DFT results

We ran MACE-MPA-0 (machine-learned potential) on HfTiSi (I4/mmm) and found that its volume is 17.2 Å³ per atom.
When BeZn3S4 (P-43m) is calculated with DFT (PBEsol), the volume is 17.8 Å³ per atom.
When Ca3Cd (Pm-3m, No. 221) is calculated with r2SCAN+SOC, the volume is 34.1 Å³ per atom.
When Ca2Sn3O8 (C2/m, No. 12) is calculated with DFT (r2SCAN), the volume is 13.9 Å³ per atom.
When Ta2Mo3 (Fmmm) is calculated with HSEsol, the volume is 16.0 Å³ per atom.
We ran DFT (PBEsol) on AgSbS (C2/m, No. 12) (at p = 3 GPa) and found that its volume is 21.3 Å³ per atom.
When RbAlSbH (P3m1, No. 156) is calculated with DFT (PBEsol), the volume is 26.1 Å³ per atom.
When SrCaCu2Ga2 (P-3m1, No. 164) is calculated with optB88-vdW, the volume is 22.0 Å³ per atom.